Task: estimate the r2SCAN+rVV10 result for the reaction In-O + NH3 → In-NH2 + H-O of one molecule with one In-O bond in amorphous phase of InGaZnO4 (at one 2.27 Å bond picked for a low product, with the attacked In bonded to 5 O, and the leaving O to 1 Ga, 2 Zn and 1 In at angles of 90°, 95° and 118° to the bond, before the molecule comes) (remark: a learned potential made the glass).
Answer: net Bader charge of the indium atom under attack 1.90 e and atoms-in-molecules (AIM) net charge of the leaving oxygen -1.28 e

Q: What does r2SCAN+rVV10 give for the reaction In-O + NH3 → In-NH2 + H-O of one molecule with one In-O bond in amorphous phase of In2O3 (at one 2.21 Å bond picked for a low transition state, with the attacked In bonded to 5 O, and the leaving O to 4 In at angles of 86°, 94° and 146° to the bond, at the transition state) (remark: a learned potential made the glass; other bonds change too)?
A: The net Bader charge of the indium atom under attack is 1.86 e, the atoms-in-molecules (AIM) net charge of the leaving oxygen is -1.33 e, the QTAIM charge of the molecule's N atom is -1.34 e and the net Bader charge on the transferring H is 0.64 e.